formula & space group & functional & remark & energy of mixing ΔE$_{mix}$ (reference states: BaAgBiSe$_3$ and BaAgBiS$_3$, both in space group P21/m) [meV/atom] \\
\hline
Ba$_2$Ag$_2$Bi$_2$SeS$_5$ & Pm, monoclinic & SCAN+rVV10 & doubtful: it includes the strain energy of another functional's geometry & 3.057 \\
BaAgBiSeS$_2$ & Pm, monoclinic & PBEsol+D3 & doubtful: it includes the strain energy of another functional's geometry & 11.98 \\